Calculated properties

tetragonal ordered Ge0.25Si0.75 (space group P-4m2, #115), As(Si), ordered alloy, 2g site coordinated by 2 Si and 2 Ge (mean distance 2.38 Å), growth conditions minimizing the formation energy, μ_As = -0.24 eV and μ_Si = 0 eV referenced to the elemental phases
functional: r2SCAN with HSE06 band edges + a hydrogenic model with r2SCAN's band mass
remark: not checked against measurements
formation energy E_f of the defect with charge 0 for a Fermi level at the top of the valence band: 0.80 eV

alpha-quartz silica (space group P3_221, #154), Sb(Si), at the chemical-potential limit giving the lowest formation energy, Δμ(Sb) = -0.57 eV, Δμ(Si) = -5.13 eV (elemental references)
functional: r2SCAN with HSE06 band edges
remark: not converged with the cell's size; an unsure finite-size correction; not checked against measurements
formation energy E_f of the defect with charge -3 for a Fermi level at the top of the valence band: 22.92 eV

B-tantalum pentoxide, Ir(Ta), atoms exchanged with reservoirs of the pure elements
functional: DFT-HSE06
remark: a hybrid suits this metal reservoir poorly; not checked against measurements
formation energy E_f of the defect with charge 0 for a Fermi level at the top of the valence band: 9.01 eV
formation energy E_f of the defect with charge -1 for a Fermi level at the top of the valence band: 11.25 eV
formation energy E_f of the defect with charge -2 for a Fermi level at the top of the valence band: 13.98 eV

bixbyite indium oxide, Pd(i), at the chemical-potential limit giving the lowest formation energy, Δμ(Pd) = 0 eV (elemental reference)
functional: r2SCAN with HSE06 band edges
remark: a lower state may be missing; not checked against measurements
formation energy E_f of the defect with charge +2 for a Fermi level at the top of the valence band: -0.67 eV
formation energy E_f of the defect with charge +1 for a Fermi level at the top of the valence band: 1.34 eV
formation energy E_f of the defect with charge 0 for a Fermi level at the top of the valence band: 3.88 eV
energy of defect formation with the Fermi level at the gap centre: 1.94 eV

zincblende zinc selenide (space group F-43m, #216), N(Se), at the chemical-potential limit giving the lowest formation energy, Δμ(N) = -1.03 eV, Δμ(Se) = -1.7 eV (elemental references)
functional: r2SCAN with HSE06 band edges + a hydrogenic model with r2SCAN's band mass
remark: not checked against measurements
formation energy E_f of the defect with charge 0 for a Fermi level at the top of the valence band: 2.88 eV

2H-MoSe2 (space group P63/mmc), F on Se's site, in the growth that favours it most, with chemical potentials relative to the elements of -3.49 eV for F and -1.13 eV for Se
functional: r2SCAN+rVV10 with HSE06 band edges
remark: not checked against measurements
formation energy E_f of the defect with charge +1 for a Fermi level at the top of the valence band: 0.81 eV
formation energy E_f of the defect with charge 0 for a Fermi level at the top of the valence band: 1.60 eV
formation energy E_f of the defect with charge -1 for a Fermi level at the top of the valence band: 2.99 eV
energy of defect formation with the Fermi level at the gap centre: 1.51 eV

orthorhombic ordered Hf0.5Zr0.5O2 (space group Cmmm, #65), Ti(Hf), at the chemical-potential limit giving the lowest formation energy, Δμ(Ti) = -7.8 eV, Δμ(Hf) = -9.21 eV (elemental references)
functional: r2SCAN with HSE06 band edges
remark: the host itself is unstable; the chemical potentials are unsure; not checked against measurements
formation energy E_f of the defect with charge 0 for a Fermi level at the top of the valence band: 0.27 eV
formation energy E_f of the defect with charge -1 for a Fermi level at the top of the valence band: 4.09 eV
formation energy E_f of the defect with charge -2 for a Fermi level at the top of the valence band: 8.97 eV
energy of defect formation with the Fermi level at the gap centre: 0.27 eV

wurtzite cadmium sulfide, P(Cd), Δμ_P = 0 eV, Δμ_Cd = 0 eV, relative to the elemental phases
functional: r2SCAN+rVV10 with HSE06 band edges
remark: an unsure finite-size correction; not checked against measurements
formation energy E_f of the defect with charge +3 for a Fermi level at the top of the valence band: 0.22 eV

molybdenite (molybdenum disulfide) (space group P6_3/mmc, #194), Au(Mo), at the chemical-potential limit giving the lowest formation energy, Δμ(Au) = -0.18 eV, Δμ(Mo) = -2.97 eV (elemental references)
functional: r2SCAN+rVV10 with HSE06 band edges
remark: a lower state may be missing; not checked against measurements
formation energy E_f of the defect with charge -2 for a Fermi level at the top of the valence band: 6.27 eV

h-boron nitride (space group P6_3/mmc, #194), Si(i), at the chemical-potential limit giving the lowest formation energy, Δμ(Si) = 0 eV (elemental reference)
functional: r2SCAN+rVV10 with HSE06 band edges
remark: a lower state may be missing; not checked against measurements
formation energy E_f of the defect with charge +1 for a Fermi level at the top of the valence band: 3.90 eV
formation energy E_f of the defect with charge 0 for a Fermi level at the top of the valence band: 6.49 eV
formation energy E_f of the defect with charge -1 for a Fermi level at the top of the valence band: 10.49 eV
formation energy E_f of the defect with charge -2 for a Fermi level at the top of the valence band: 15.35 eV
energy of defect formation with the Fermi level at the gap centre: 6.49 eV

rocksalt magnesium oxide, In(Mg), at the chemical-potential limit giving the lowest formation energy, Δμ(In) = -0.02 eV, Δμ(Mg) = -2.87 eV (elemental references)
functional: r2SCAN with HSE06 band edges
remark: not checked against measurements
formation energy E_f of the defect with charge +1 for a Fermi level at the top of the valence band: -2.53 eV
formation energy E_f of the defect with charge -1 for a Fermi level at the top of the valence band: 9.24 eV
energy of defect formation with the Fermi level at the gap centre: 0.74 eV

rutile tin dioxide (space group P4_2/mnm, #136), Al(i), at the chemical-potential limit giving the lowest formation energy, Δμ(Al) = -4.06 eV (elemental reference)
functional: r2SCAN with HSE06 band edges
remark: a lower state may be missing; an unsure finite-size correction; not checked against measurements
formation energy E_f of the defect with charge +3 for a Fermi level at the top of the valence band: -5.36 eV
energy of defect formation with the Fermi level at the gap centre: -1.08 eV

ZrO2 (space group P42/nmc), Mo on Zr's site, with the pure elements as reservoirs
functional: DFT-HSE06
remark: a hybrid suits this metal reservoir poorly; not checked against measurements
formation energy E_f of the defect with charge -2 for a Fermi level at the top of the valence band: 15.80 eV

HfSiO4 (space group I41/amd), P on O's site, in the growth that favours it most, with chemical potentials relative to the elements of 0 eV for P and -4.3 eV for O
functional: r2SCAN with HSE06 band edges
remark: an unsure finite-size correction; not checked against measurements
formation energy E_f of the defect with charge +5 for a Fermi level at the top of the valence band: -9.58 eV
formation energy E_f of the defect with charge +4 for a Fermi level at the top of the valence band: -6.48 eV
formation energy E_f of the defect with charge +3 for a Fermi level at the top of the valence band: -4.09 eV

diamond-cubic germanium, Ni(Ge), at the chemical-potential limit giving the lowest formation energy, Δμ(Ni) = -0.52 eV, Δμ(Ge) = 0 eV (elemental references)
functional: r2SCAN with HSE06 band edges
remark: an unsure finite-size correction; the defect may not keep this charge in a larger cell; not checked against measurements
formation energy E_f of the defect with charge -3 for a Fermi level at the top of the valence band: 3.94 eV
formation energy E_f of the defect with charge -4 for a Fermi level at the top of the valence band: 5.15 eV

α-Si3N4 (space group P31c), Al on Si's site, on the 6c site with 4 N neighbours at a mean 1.73 Å, in the growth that favours it most, with chemical potentials relative to the elements of -2.23 eV for Al and -1.6 eV for Si
functional: r2SCAN with HSE06 band edges
remark: the defect may not keep this charge in a larger cell; not checked against measurements
formation energy E_f of the defect with charge +1 for a Fermi level at the top of the valence band: 2.53 eV

2H-tungsten diselenide (space group P6_3/mmc, #194), Mn(i), at the chemical-potential limit giving the lowest formation energy, Δμ(Mn) = -1.07 eV (elemental reference)
functional: r2SCAN+rVV10 with HSE06 band edges
remark: a lower state may be missing; not checked against measurements
formation energy E_f of the defect with charge +2 for a Fermi level at the top of the valence band: 1.32 eV
formation energy E_f of the defect with charge +1 for a Fermi level at the top of the valence band: 2.32 eV
formation energy E_f of the defect with charge 0 for a Fermi level at the top of the valence band: 3.53 eV
formation energy E_f of the defect with charge -1 for a Fermi level at the top of the valence band: 4.93 eV
energy of defect formation with the Fermi level at the gap centre: 2.82 eV

ScAl7N8 (space group Cm), interstitial Si, an ordered alloy, in the growth that favours it most, with chemical potentials relative to the elements of 0 eV for Si
functional: r2SCAN with HSE06 band edges
remark: a lower state may be missing; an unsure finite-size correction; not checked against measurements
formation energy E_f of the defect with charge +2 for a Fermi level at the top of the valence band: 0.26 eV

diamond cubic silicon (space group Fd-3m, #227), Zn(i), at the chemical-potential limit giving the lowest formation energy, Δμ(Zn) = 0 eV (elemental reference)
functional: r2SCAN with HSE06 band edges
remark: a lower state may be missing; not checked against measurements
formation energy E_f of the defect with charge +2 for a Fermi level at the top of the valence band: 1.58 eV
formation energy E_f of the defect with charge +1 for a Fermi level at the top of the valence band: 1.85 eV
formation energy E_f of the defect with charge 0 for a Fermi level at the top of the valence band: 2.71 eV
energy of defect formation with the Fermi level at the gap centre: 2.42 eV

monoclinic ordered In0.125Al0.875N (space group Cm, #8), Cr(Al), ordered alloy, Wyckoff 4b, NN: 4 N, d_avg = 1.89 Å, Δμ(Cr) = -1.55 eV, Δμ(Al) = -3.06 eV vs. elements
functional: r2SCAN with HSE06 band edges
remark: not checked against measurements
formation energy E_f of the defect with charge +2 for a Fermi level at the top of the valence band: -1.83 eV
formation energy E_f of the defect with charge +1 for a Fermi level at the top of the valence band: -1.09 eV
formation energy E_f of the defect with charge 0 for a Fermi level at the top of the valence band: 1.57 eV
formation energy E_f of the defect with charge -1 for a Fermi level at the top of the valence band: 5.47 eV
formation energy E_f of the defect with charge -2 for a Fermi level at the top of the valence band: 10.31 eV
energy of defect formation with the Fermi level at the gap centre: 1.18 eV

sapphire (alumina), Na(Al), at the chemical-potential limit giving the lowest formation energy, Δμ(Na) = -2.44 eV, Δμ(Al) = -6.62 eV (elemental references)
functional: r2SCAN with HSE06 band edges
remark: not checked against measurements
formation energy E_f of the defect with charge -2 for a Fermi level at the top of the valence band: 8.57 eV
energy of defect formation with the Fermi level at the gap centre: 0.46 eV

alpha-tin monoxide (space group P4/nmm, #129), W(Sn), at the chemical-potential limit giving the lowest formation energy, Δμ(W) = -0.73 eV, Δμ(Sn) = 0 eV (elemental references)
functional: r2SCAN+rVV10 with HSE06 band edges + a hydrogenic model with r2SCAN's band mass
remark: an unsure finite-size correction; not checked against measurements
formation energy E_f of the defect with charge +1 for a Fermi level at the top of the valence band: 3.11 eV
formation energy E_f of the defect with charge 0 for a Fermi level at the top of the valence band: 3.37 eV

alpha-GeTe (space group R3m), Si on Ge's site, in the growth that favours it most, with chemical potentials relative to the elements of -0.11 eV for Si and 0 eV for Ge
functional: r2SCAN+rVV10 with HSE06 band edges
remark: not checked against measurements
formation energy E_f of the defect with charge 0 for a Fermi level at the top of the valence band: 0.68 eV
energy of defect formation with the Fermi level at the gap centre: 0.68 eV

cubic boron arsenide, H(As), at the chemical-potential limit giving the lowest formation energy, Δμ(H) = -0.71 eV, Δμ(As) = 0 eV (elemental references)
functional: r2SCAN with HSE06 band edges
remark: not checked against measurements
formation energy E_f of the defect with charge -1 for a Fermi level at the top of the valence band: 6.09 eV
formation energy E_f of the defect with charge -2 for a Fermi level at the top of the valence band: 8.50 eV